Calculated properties

r2SCAN+rVV10 predicts that monoclinic InSSc<sub>3</sub>Te<sub>5</sub> in Cm, no. 8 has an atomic volume of 30.0 Å³/atom.
r2SCAN+rVV10 predicts that CsTiS2 in R3m has an atomic volume of 23.3 Å³/atom.